Calculated properties

Formula	Space group	Functional	Result
Rh1 Zr2	#139	r2SCAN meta-GGA	ε″ (interband, 3 eV) 16; ε″ (interband, 5 eV) 11
La3 Rh8 Sn1	#160	r2SCAN meta-GGA	bare Drude plasma energy 3.09 eV; minimum Drude plasma frequency over polarization directions 2.76 eV; lowest plasmon energy 10.79 eV; quasi-static Q_LSPR (−ε1/ε2) at 633 nm 0.43; solar energy absorption of an opaque layer 36 %; visible light transmission (VLT) through a 10 nm film 22 %
AgIO3	Pbca	r2SCAN+rVV10 shifted to the HSE06 gap	RI (long-wavelength limit) 2.12; ion-clamped dielectric constant 4.49; RI at 589 nm 2.19; optical anisotropy Δn in the long-wavelength limit 0.094; optical birefringence at 589 nm 0.104; Abbe number (νd) 23
Au1 Bi1 S2	#1	r2SCAN+SOC	spin splitting ΔEVB 190 meV; energy separation of the spin-split conduction bands 160 meV